DFT results

## Ba₆PtS₅ (C2/m)
PET-OMAD-S (machine-learned potential) results
energy of formation: -1.83 eV per atom

## Au₂Cu₃InSn₆ (R3̄)
r²SCAN+SOC results
remark: doubtful: it includes the strain energy of another functional's geometry
energy of formation: -0.02 eV per atom

## LiTiSi2O6 (C2/c)
MACE-MPA-0+D3(BJ) (machine-learned potential) results
energy of formation: -2.94 eV per atom

## Mn4AuC2As (P-6m2)
HSE06 results
remark: doubtful: it includes the strain energy of another functional's geometry
energy of formation: 0.24 eV per atom

## Br₂ClCs₂Hg₂I₃ (Pm)
HSE06 results
remark: doubtful: it relaxed to a cell whose proportions differ from the given one's by over 8%
energy of formation: -1.13 eV per atom

## N₃Nb₂Ti (P6̄m2)
BEEF-vdW results
remark: doubtful: it includes the strain energy of another functional's geometry
energy of formation: -1.18 eV per atom

## Ti₂W (P2₁/m)
N12 results
remark: doubtful: it includes the strain energy of another functional's geometry
energy of formation: 0.01 eV per atom

## Y5ScSiSe3S2 (Cm)
PET-MAD-S 1.6 (machine-learned potential) results
energy of formation: -1.96 eV per atom

## CaO₁₂Sr₃Zr₄ (P4̄2m)
TPSS results
remark: doubtful: it includes the strain energy of another functional's geometry
energy of formation: -3.35 eV per atom

## B2 RuV (Pm3̄m)
rVV10 results
remark: doubtful: it includes the strain energy of another functional's geometry
energy of formation: -0.20 eV per atom

## Co₄Rh (I4/mmm)
MACE-MPA-0 (machine-learned potential) results
energy of formation: 0.05 eV per atom

## BGaIn₂NP₃ (P1)
MACE-MPA-0 (machine-learned potential) results
energy of formation: -0.10 eV per atom

## CaGePd (P2₁/c)
SOGGA results
remark: doubtful: it includes the strain energy of another functional's geometry
energy of formation: -0.78 eV per atom

## AuSi₂SrZn (I4̄m2)
SevenNet-l3i5 (machine-learned potential) results
energy of formation: -0.44 eV per atom

## Hf₂Ru (P4/mmm)
PET-OMat-S (machine-learned potential) results
energy of formation: -0.50 eV per atom

## Pd20Te7 (R-3)
r2SCAN results
energy of formation: -0.29 eV per atom